Within EAM (force field), AgCu5 in P-6m2, hexagonal is found to have a G_Hill of 22.32 GPa, a Hill-averaged Young's modulus of 62.92 GPa, a c11 of 140.4 GPa, a c12 of 109.1 GPa, a c13 of 83.31 GPa and a c33 of 217.2 GPa.
Within MACE-MPA-0 (machine-learned potential), PtSrGe2 in R-3m, rhombohedral is found to have a compression modulus of 68 GPa.
BiAuOTe in Cmme, orthorhombic (at 1.5 GPa) was studied in DFT (LDA), where its DOS within ~0.2 eV of EF equals 0.030 states/eV per atom.
MgAgKSeS in P-1, triclinic was studied in DFT-r2SCAN, where its effective mass of electrons equals 0.44 m₀.
Within DFT-r2SCAN, ZnPd2Ta in Fmmm, orthorhombic is found to have a D_calc of 12.68 g/cm3, a mean NN distance of 2.759 Å and an average distance between Ta and its 12 nearest neighbours of 2.771 Å.
HgGeF6 in R-3, rhombohedral was studied in PBEsol+D3, where its effective mass of electrons equals 0.49 m₀.
ordered Cs1.25K0.75S0.5Se0.5 in Cm, monoclinic (+2.4% strain along [100], no Poisson relaxation) was studied in DFT-HSE06, where its calculated VBM–CBM gap equals 2.72 eV.
PbGeSi4 in Imm2 was studied in DFT-r2SCAN, where its D_calc equals 4.657 g/cm3, its mean NN distance equals 2.438 Å, its unit cell dimension a equals 4.021 Å, its lattice constant b equals 4.026 Å, its c-axis lattice parameter equals 17.27 Å and its avg. NN distance at the Pb site (4 neighbors) equals 2.609 Å.
ZnInPt2 in Pmmm, orthorhombic was studied in PET-OMAD-S (machine-learned potential), where its G_Hill equals 44.38 GPa, its Hill-averaged Young's modulus equals 122.5 GPa, its Hill-averaged Poisson ratio equals 0.380, its longitudinal acoustic velocity (polycrystalline average) equals 3.892 km/s, its isotropic aggregate VS equals 1.712 km/s and its Debye temperature from elastic constants equals 230.1 K.
CoRu4Mo in R3, rhombohedral ((0001)-plane biaxial strain: +0.8%) was studied in DFT-PBEsol (remark: without LO-TO splitting), where its ω_max(Γ) equals 252 1/cm.
Within HSE06+D3(BJ), SiS2 (silicon disulfide) in P21/c, monoclinic is found to have a lowest optical phonon frequency at Γ (imaginary shown as negative) of 85.65 1/cm.
In5GaP4Sb2 in C222 was studied in MACE-MPA-0+D3(BJ) (machine-learned potential), where its ΔEf equals -0.13 eV atom⁻¹.